DFT results

crystal; space group; case; functional; result
CoV4Nb; F-43m; -; DFT-PBEsol; net spin moment 0.25 μ_B/atom
CuPdZr2; P4/mmm; +1% [110] uniaxial strain; BEEF-vdW; volume per atom 18.4 Å3/atom
Zn8SeTe7; Pmm2; -; vdW-DF; average electron effective mass 0.10 m_e
CaS2C2O6F6; R-3; +2.4% equibiaxial strain in (0001); GW (G0W0 from HSE06); theoretical band gap 10.59 eV